Computed values

With r²SCAN, we obtain for MnGa2S2Se2 (space group P1) a calculated band gap of 1.81 eV.

With DFT-LDA, we obtain for NbNiSn (space group P63/mmc) a calculated band gap of 0.00 eV.

With M06, we obtain for InPS$_{3}$ (space group Immm, no. 71) (remark: doubtful: the run may have ended in a false, metastable or unconverged electronic or spin state) a calculated band gap of 3.16 eV.

Calculations on Ir$_{5}$Ti (space group Cmmm, no. 65) with PBEsol+SOC yield a calculated band gap of 0.00 eV.

Calculations on Ag$_{2}$NiY$_{3}$ (space group P4/mmm, no. 123) with DFT-LDA yield a calculated band gap of 0.00 eV.

With HSE, we obtain for Mg$_{4}$PAsI$_{2}$ (space group P2/m, no. 10) a calculated band gap of 1.35 eV.

Calculations on InCu$_{2}$ (space group Fd$\bar{3}$m, no. 227) with r²SCAN yield a calculated band gap of 0.00 eV.

Calculations on TiRhAg2Al8 (space group P422) with MS0 yield a calculated band gap of 0.00 eV.